V5Ir (Cmmm); GGA-PBEsol; formation enthalpy: -0.32 eV per atom
CaCdV2O7 (C2); r2SCAN meta-GGA; volume: 14.4 Å3/atom
Bi2Sr3 (P-3m1), Sn_Bi, on 1 of 12 sublattice sites; r2SCAN meta-GGA; unit-cell parameter a: 5.663 angstrom; cell parameter along the c axis: 7.332 angstrom; average distance from the impurity site to the 8 nearest atoms: 3.519 angstrom; lattice volume change on a per-atom basis: -0.428 %
Ir4S3Sb4Te (R3); MACE-MPA-0+D3(BJ) (machine-learned potential); volume: 19.4 Å3/atom
Mo2S8SnW (P-6m2), Br_S (site 1 of 4), on 1 of 24 sublattice sites; rVV10; substitutional energy: 1.57 eV
C2Sn2Ta3Ti (P3m1), neutral N_i, 32-atom host supercell; GGA-PBEsol; density of states within about 0.4 eV of the Fermi energy: 0.464 states/eV per atom
Mo5NbTa4(101) (P4/mmm), 9.4 Å thick layer; optB88-vdW (remark: doubtful: it includes the strain energy of another functional's geometry); specific surface energy: 3.36 J m-2
Mn2NbZr(110) (P4/mmm), 4.3 Å thick layer; r2SCAN meta-GGA; density of states within about 0.2 eV of the Fermi energy: 0.922 states/eV per atom; spin polarisation near the Fermi level: -28.37 %; maximum spin magnetic moment on a single atom: 2.839 μ_B
wurtzite MgSe (P6_3mc), Ga_Mg, on 1 of 24 sublattice sites; r2SCAN+D3(BJ); net spin magnetic moment per cell: 1 μ_B; maximum spin magnetic moment on a single atom: 0.277 μ_B
Fe4Ge5La4Si3 (Cm); HSE06 hybrid DFT (remark: doubtful: it includes the strain energy of another functional's geometry); mixing enthalpy with respect to P21/m LaFeSi2 and P21/m LaFeGe2: -11.24 meV atom⁻¹
Pd2RhV2(110) (I4/mmm), 7.6 Å thick layer; vdW-DF2; density of states within about 0.2 eV of the Fermi energy: 1.223 states/eV per atom
Al4Ge2LaNi(10-10) (R-3m), 5.9 Å thick layer; r2SCAN+rVV10; density of states within about 0.2 eV of the Fermi energy: 0.470 states/eV per atom
In3Te4 (R-3m), Zn_In (site 1 of 2), on 1 of 12 sublattice sites; PET-OMAD-S (machine-learned potential) (remark: doubtful: it includes the strain energy of another functional's geometry); substitutional energy: 0.38 eV
Bi2Co2ScTa (Pmn2_1); MACE-MPA-0 (machine-learned potential); volume: 19.1 Å3/atom
LaSb(110) (P4/mmm), 11.7 Å thick layer; r2SCAN meta-GGA; mean nearest-neighbour (NN) spacing: 3.383 angstrom; vertical distance between the film's topmost and bottommost nuclei: 9.117 angstrom; minimum interatomic distance: 3.324 angstrom
Al2As2GaInP2 (Cm); r2SCAN meta-GGA; largest normal-mode wavenumber at the simulation cell's Brillouin-zone center: 407.8 cm-1
InMg3Zn2(110) (P4/mmm), 9.2 Å thick layer; HSE06 hybrid DFT (remark: doubtful); density of states within about 0.2 eV of the Fermi energy: 0.412 states/eV per atom
La2P3Pd4(100) (I-4m2), 4.2 Å thick layer; r2SCAN+SOC (remark: doubtful: it includes the strain energy of another functional's geometry); specific surface energy: 1.37 J m-2
Ge3PbSe4 (Pm); rVV10; mean Ge–neighbor distance (3 nearest neighbors): 2.625 angstrom; mean Pb–neighbor distance (3 nearest neighbors): 2.837 angstrom
MoNb3W3 (Cm); r2SCAN meta-GGA; density of states within about 0.4 eV of the Fermi energy: 0.597 states/eV per atom
Ta5W(010) (Cmmm), 20.8 Å thick layer; r2SCAN+SOC; work function Φ: 4.87 eV
P4PdSr3 (Immm); GGA-PBEsol; density of states within about 0.2 eV of the Fermi energy: 0.271 states/eV per atom
tau4-Al3FeSi2 (Pbcn); WC; density of states within about 0.4 eV of the Fermi energy: 0.260 states/eV per atom
Ag2AlInPd2Zr2 (P-4m2); WC; density of states within about 0.4 eV of the Fermi energy: 0.428 states/eV per atom
CsH4AlO2F4 (C2/c), neutral Al interstitial, 24-atom cell; r2SCAN meta-GGA (remark: doubtful: differences from other cells or methods may come from unequal k-meshes, smearings or other settings); maximum spin magnetic moment on a single atom: 0.071 μ_B
AlGa2InP4(11-20) (P3m1), 7.8 Å thick layer; BLYP+D3(BJ); computed energy band gap: 1.82 eV
Al4BaGe4Sr (Cmmm); SOGGA11; density of states within about 0.4 eV of the Fermi energy: 0.229 states/eV per atom; mixing enthalpy with respect to I4/mmm BaAl2Ge2 and I4/mmm SrAl2Ge2: 0.276 meV atom⁻¹
In2AlP3 (Pm), Zn substituting for Al (site 2 of 2), 1 in 4; GGA-PBEsol; substitutional energy: 1.33 eV
W3Mo2 (R-3m), (0001) surface, 4.5 Å film; PBEsol+DMFT; maximum long-time d-shell magnetic moment in the paramagnetic phase: 0.048 μ_B; highest instantaneous on-site magnetic moment of the d electrons: 1.717 μ_B
CdGa4SSb4(11-20) (R3m), 8.6 Å thick layer; HSE06 hybrid DFT; E_vac − E_VBM: 5.13 eV
YNi2Al3 (P6/mmm), Ga substituting for Al (site 1 of 2), 1 in 18; r2SCAN meta-GGA; density of states within about 0.4 eV of the Fermi energy: 0.431 states/eV per atom
USbS (P4/nmm), (100) surface, 4.0 Å film; DFT-LDA; density of states within about 0.2 eV of the Fermi energy: 2.666 states/eV per atom; spin polarisation near the Fermi level: 83.34 %; maximum spin magnetic moment on a single atom: 2.149 μ_B